Computed values

We ran WC on ZrNbCN [P4/mmm] (1:1 superlattice) (remark: doubtful: it includes the strain energy of another functional's geometry) and found that its heat of formation is -1.37 eV per atom.
We ran DFT-PBE on Pb2FeSe2Te [P3m1] (remark: doubtful: it includes the strain energy of another functional's geometry) and found that its heat of formation is -0.20 eV per atom.
When SnSi2 [Imma] is calculated with RPBE, the volume is 25.3 Å3/atom.
When a sheet of WTe2 is calculated with DFT (LDA), the electron affinity χ is 3.17 eV.
When Co2Ni2SiGe3 [P1] (2:2 superlattice) is calculated with MACE-MPA-0 (machine-learned potential), the isotropic shear modulus μ (Hill approximation) is 67.80 GPa, the Hill Young's modulus EH is 176.8 GPa, the Hill-averaged Poisson ratio is 0.304, the vL (polycrystal) is 5.619 km s⁻¹, the polycrystalline transverse sound velocity is 2.983 km s⁻¹ and the elastic Debye temperature θD is 420.9 K.
When In2AlGaP4 [P-4m2] (1:1 superlattice) is calculated with PET-OMAD-S (machine-learned potential), the volume is 22.7 Å3/atom.
We ran PET-MAD-S 1.6 (machine-learned potential) on PdPtSi2 [P21/m] (1:1 superlattice) and found that its heat of formation is -0.62 eV per atom.
When an ultrathin sheet of Cr2Se2Te is calculated with r²SCAN+rVV10 (remark: doubtful: it includes the strain energy of another functional's geometry), the heat of formation is -0.58 eV per atom.